DFT results

A cadmium dopant on a platinum site (Cd_Pt) in Pt2Nb (space group Immm, #71) (substituted fraction x = 1/18) was studied in PET-MAD-S 1.6 (machine-learned potential), where its substitution energy E_sub equals 1.1 eV.
A niobium dopant on a hafnium site (Nb_Hf) (6-fold site) in Hf4Ca4O11 (space group Pm, #6) (substituted fraction x = 1/8) was studied in SevenNet-0 (machine-learned potential), where its substitution energy E_sub equals 3.3 eV.
Within r²SCAN, a phosphorus dopant on a germanium site (P_Ge) (site 4 of 4) in Sn5Ge7 (space group P2, #3) (substituted fraction x = 1/14) is found to have a substitution energy E_sub of 0.4 eV.
Al substituting for Zn (site 2 of 2) in MgBe2Zn2S5 (space group R3m) (1 in 6) was studied in GGA-PBEsol, where its substitution energy E_sub equals 1.2 eV.
Within HSE06, Al substituting for Ge (10-fold site) in HfTi3Ge2Si6 (space group C2) (1 in 6) (remark: doubtful: it includes the strain energy of another functional's geometry) is found to have a substitution energy E_sub of 0.2 eV.
A lithium dopant on a magnesium site (Li_Mg) in Rh2Mg2Sr (space group I4/mmm, #139) (substituted fraction x = 1/10) was studied in LDA (remark: doubtful: it includes the strain energy of another functional's geometry), where its substitution energy E_sub equals 1.0 eV.
Within r2SCAN+D3(BJ), a silicon dopant on an indium site (Si_In) in InRh4TiMg2 (space group P4/mmm, #123) (substituted fraction x = 1/4) is found to have a substitution energy E_sub of -0.9 eV.
A platinum dopant on a titanium site (Pt_Ti) in NiAs-type TiSe (space group P63/mmc, #194) (substituted fraction x = 1/18) was studied in r²SCAN, where its substitution energy E_sub equals 2.5 eV.